Calculations on an In atom (neighbours O at 2.07, 2.08, 2.15, 2.18 and 2.36 Å; nearest metal Zn at 3.04 Å; 2.5 Å from the defect) at an O vacancy (charge +1; the missing O was bonded to 2 In and 1 Zn; nearest metals In at 2.0 Å, In at 2.5 Å, Zn at 2.7 Å, Ga at 3.3 Å and In at 3.6 Å) in amorphous InGaZnO4 of low density (4.75 g/cm³) with HSE06 on r2SCAN geometries (remark: a learned potential made the glass; this form is never the stable one in HSE06) yield a s-projected atomic spin population (PAW sphere) of 0.001 electrons, a p spin population ρ_p inside the atom's PAW sphere of 0.000 electrons and a d-projected spin population within the atomic PAW sphere of 0.001 electrons.